DFT results

With r2SCAN, we obtain for SrNi3Cd5 (I4mm) (remark: the magnetic order is undecided) a largest site-resolved magnetic moment of 0.08 μB, a saturation magnetic polarisation J_s of 0.01 T, an absolute DOS spin polarization at E_F of 6 % and a min(E_non-FM) − E_FM of 0.2 meV per magnetic atom.

With r2SCAN+rVV10, we obtain for rhombohedral Cr2S3 (R-3) (remark: the magnetic order is undecided) a largest site-resolved magnetic moment of 2.63 μB, a saturation magnetic polarisation J_s of 0.00 T and a min(E_non-FM) − E_FM of -29.2 meV per magnetic atom. Measurements on it find an ordered moment of 1.82 μB (β, for Cr, 4.2 K, Cr III site).